Simulation summary

* V_N–2F complex near the SiO$_{2}$/GaN(1$\bar{1}$00) interface, d$_{int}$ = 0.5 Å (in GaN, from interface #1): HSE06 (remark: one site in one model; one charge is only metastable; this method missed its lab check) ε(+1/0) − E$_{VBM}$, GaN 3.36 eV
* N on O's site near the interface of Al2O3 on GaN(0001), 1.1 Å into the amorphous Al2O3 from interface 1, the Ga face, (0001), of GaN against Al2O3, at a site bonded to 2 Al + 1 Ga: HSE06 (remark: one site in one model; the glass itself may hold the carrier; includes a wider rearrangement of the stack; its depth differs with its charge; this method missed its lab check) ε(+2/0) − E$_{VBM}$, GaN 0.22 eV, trap depth below the GaN conduction band edge, +2/0 transition 3.00 eV, (+2/0) charge transition level above the a-Al$_{2}$O$_{3}$ VBM 0.76 eV, trap depth below the conduction band of amorphous Al$_{2}$O$_{3}$, +2/0 transition 4.68 eV